Formula  Symmetry  Case  Theory  Remark  Result
amorphous SiO2 with 4.1 OH per nm²  -  C atom (in C12H33HfN4; bonded to 3 H and N; C-N 1.48 Å) of reacted Hf(NEtMe)4 (turned into C12H33HfN4 (with H from the slab, on O)), coverage 0.69 per nm²  r2SCAN on r2SCAN+rVV10 geometries  one small patch, and a learned potential made the glass; the surface is metastable, as it has a lower form; other products may be lower  Bader atomic charge q(C) in the electronic ground state 0.32 e; final-state partial charge on C from Bader analysis, including the charge of the core hole -0.79 e; extra electrons in the adsorbate's Bader volumes with the core hole relative to the ground state (overestimate of charge transfer) 0.04
amorphous InGaZnO4 of low density (5.53 g/cm³)  -  Ga atom (bonded to 5 O at 1.86 to 2.29 Å), defect-free, quenched sample 3  LAK on r2SCAN geometries  such values missed their lab check; a learned potential made the glass  NQCC C_Q for Ga-71 -24.9 MHz
free-standing Hf0.5Zr0.5O2 slab (parent phase: polar orthorhombic Pca21, orientation: (100), cation layers: 6)  -  polar axis c, Hf and Zr in alternate planes, with 1 H2O taken up on each face per 26 Å² cell  PBEsol on r2SCAN+rVV10 geometries  not checked against measurements  formation energy relative to monoclinic P21/c bulk and gas-phase H2O at 0 K 148.0 meV per cation; energy of the parent bulk crystal relative to the bulk monoclinic (P21/c) phase 55.2 meV per cation
Ru(0001)-(2×2) with 0.25 ML of O in hcp sites  -  surface Ru atom (bonded to 9 Ru, and to Cl of the adsorbate; 1.2 Å below the adsorbate-free surface's top heavy atom; one of 3 alike) beside reacted GeCl4 (split into Cl2Ge (on O and Ru) and 2 × Cl (on Ru)), coverage 0.99 per nm²  r2SCAN ΔSCF on r2SCAN+rVV10 geometries  its lab check passed, but had no case like this; other products may be lower  Ru 3d5/2 core-level binding energy relative to EF (calibrated against one experimental peak) 279.68 eV; Ru 3d5/2 relative binding energy (substrate line set to zero) -0.32 eV; Ru 3d5/2 CLS in the initial-state approximation, relative to the substrate peak -0.23 eV; ΔBE_final(Ru 3d5/2) vs. substrate peak -0.09 eV
Nb-Ir compound NbIr3  #221  r2SCAN structure  HSE06 + Boltzmann transport with a constant mean free path  the same calculation in r2SCAN missed its lab check  single-band carrier concentration at 295 K from the absolute value of the mean RH 11.4 ×10²² cm⁻³; Hall mobility at 295 K normalized to a 1 nm mean free path 0.387 cm²/Vs
O(ads) on Mo(110) precovered with C5H5 at 1.7 groups/nm²  -  1.75 nm² cell  RPBE//rev-vdW-DF2  the same calculation in rev-vdW-DF2 missed its lab check on clean surfaces  formation energy ΔEf with respect to gaseous H2O and H2 -1.29 eV
gas-phase dissociative ionization e⁻ + TaCl4(OiPr) → TaCl3(OiPr) + Cl⁺ + 2 e⁻  -  -  r2SCAN-D4//ωB97X-D3(BJ)  not checked against measurements  thermodynamic threshold energy at 0 K 17.06 eV
Zn-Zr co-doped wurtzite GaN with 12.5% Zn and 12.5% Zr on the cation sites  -  stress-free, one quasi-random Ga36Zn6Zr6N48 cell  r2SCAN+rVV10  -  average Born effective charge of Ga perpendicular to the c axis 2.70 e; mean Z*zz of Ga (z ∥ c) 2.82 e; average Born effective charge of Zr perpendicular to the c axis 3.85 e; mean Z*zz of Zr (z ∥ c) 4.40 e; average Born effective charge of Zn perpendicular to the c axis 1.92 e; mean Z*zz of Zn (z ∥ c) 2.04 e